Computed values

When the (010) surface of BaV2O6 [C2/m] (ending in BaV2O6 over BaV2O6, from the bulk band edges) is calculated with r²SCAN, the valence band maximum below the vacuum level is 7.0 eV.